Formula, System, Theory, Remark, avg. bond length (stretching bonds) [Å]
amorphous SiO2 with 4.1 OH per nm², "band of the Si-O stretch of OH bonded to Ru and Si (mixed with the Si-O stretch of OH bonded to Si; one mode per cell) at the reacting site before the step O-H* + O-Ru(C5H5)* → (O)2Ru* + CpH (earlier: RuCp2 binds at O-H and loses Cp as CpH), 1.5 nm² cell", rev-vdW-DF2, "one small patch, and a learned potential made the glass", 1.651